Simulation summary

Formula; Space group; Case; Method; Remark; Result
L12 FeNi3; Pm-3m; neutral Ni vacancy, Ni-rich; r2SCAN; -; formation energy 1.8 eV
Y4Ti3GeO14; No. 166; point defect Pm_Y, Wyckoff position 3a at (0, 0, 0), chemical potentials most favourable to the defect; r2SCAN with HSE06 band edges; -; formation energy with Fermi level in mid gap -0.02 eV
La2O2Se; No. 164; point defect V_O; r2SCAN with HSE06 band edges; further charges may be stable; "zero phonon line (electron capture at charge +2) 1.76 eV; relaxation energy (electron capture at charge +2) 0.60 eV; mean phonon energy (electron capture at charge +2) 30 meV; lower bound on the Huang Rhys factor (electron capture at charge +2) 19.7; classical barrier to nonradiative capture (electron capture at charge +2) 0.56 eV; emission peak if radiative (electron capture at charge +2) 1.16 eV"
Y2Mo3O12; No. 113; point defect H_i; r2SCAN with HSE06 band edges; further charges may be stable; "zero phonon line (hole capture at charge 0) 3.32 eV; relaxation energy (hole capture at charge 0) 1.27 eV; mean phonon energy (hole capture at charge 0) 82 meV; classical barrier to nonradiative capture (hole capture at charge 0) 0.83 eV; emission peak if radiative (hole capture at charge 0) 2.05 eV; emission width at 300 K (hole capture at charge 0) 0.79 eV"
cubic BN; -; C_N–Si_B complex; r2SCAN; -; "binding energy (positive if they attract) (C_N(0) + Si_B(+1) → C_N–Si_B(+1)) 0.24 eV; binding energy (positive if they attract) (C_N(-1) + Si_B(+1) → C_N–Si_B(0)) 1.01 eV"
BaZn2O3; No. 71; point defect Fe_Zn; r2SCAN with HSE06 band edges; -; "transition level above valence band (+2/+1) 0.87 eV; transition level below conduction band (+2/+1) 2.28 eV; transition level above valence band (+1/0) 2.52 eV; transition level below conduction band (+1/0) 0.63 eV"
AlB2-type TiB2; P6/mmm; (10-11) surface, ending in B over Ti; r2SCAN; -; outer atoms move out from slab middle (B) -0.09 Å
orthorhombic-I HfO2; -; point defect Nb_Hf; r2SCAN with HSE06 band edges; -; "unpaired electrons (charge +1) 0.00; unpaired electrons (charge 0) 1; unpaired electrons (charge -1) 2"
ScCu4Sn; No. 216; point defect V_Sc⁰, Sc-rich conditions; r2SCAN; -; "unrelaxed formation energy 0.87 eV; change of net moment 0.0 μB"
Ti2NbP; No. 63; (130) surface plane, P termination above Nb; r2SCAN; -; surface energy 2.1 J/m²
Ho7PtI12; R-3; (31-42) surface, ending in Ho over Ho5PtI12; r2SCAN+rVV10; -; outer atoms move out from slab middle (Ho) -0.47 Å
V3Ge0.75As0.25; Pm-3n; random alloy; r2SCAN; -; "mean nearest neighbour distances (V–Ge) 2.65 Å; mean nearest neighbour distances (V–As) 2.64 Å"
Sn2TeSe6; C2/m; (10-1) surface, ending in half a plane of Se over half a plane of Se, Sn, Se and Sn, from the bulk band edges; HSE06; -; electron affinity 5.4 eV
monoclinic Ga2Se3; -; point defect V_Ga, Wyckoff position 4a (0, 0.09, 0); r2SCAN with HSE06 band edges; -; emission width at 300 K (hole capture at charge -2) 0.51 eV
rock-salt ScS; No. 225; (110) surface plane, a half-occupied layer of ScS termination above ScS; r2SCAN; -; "outer atoms move out from slab middle (Sc) -0.34 Å; outer atoms move out from slab middle (S) 0.08 Å"
Mg3HgS4; No. 215; point defect Li_Mg; HSE06; -; "transition level above valence band (+1/-1) 1.02 eV; transition level below conduction band (+1/-1) 1.96 eV"
4H-SiC; -; Si_C–F_i complex; HSE06; -; "metastable transition level above valence band (0/-1) 1.21 eV; metastable transition level below conduction band (0/-1) 1.93 eV"
Sr(OH)2; Pnma; Na on Sr's site; r2SCAN with HSE06 band edges; further charges may be stable; emission width at 300 K (electron capture at charge 0) 1.03 eV
La2Si2O7; C2/m; Al on Si's site; r2SCAN with HSE06 band edges; -; "transition level above valence band (+1/0) 0.22 eV; transition level below conduction band (+1/0) 6.00 eV; transition level above valence band (0/-1) 1.02 eV; transition level below conduction band (0/-1) 5.20 eV"
NiGeO3; R-3; -; r2SCAN+U; -; formation energy -1.7 eV per atom
ZnS; No. 216; La_i migration, zinc-blende, q = +3; r2SCAN; -; migration barrier (in all three dimensions) 0.90 eV
wollastonite-1A (CaSiO3); -; (001) surface plane, O termination above Ca and SiO, from the bulk band edges; HSE06; -; ionization potential 7.3 eV
Sr2MgReO6; No. 12; (001) surface plane, Mg termination above O and, on the other side, O termination above Sr; r2SCAN; -; "mean surface energy 1.38 J/m²; mean tensile surface stress averaged over directions -0.2 N/m"
Zr5AlSn2; No. 140; (100) surface plane, Zr termination above Sn; r2SCAN; -; work function 4.1 eV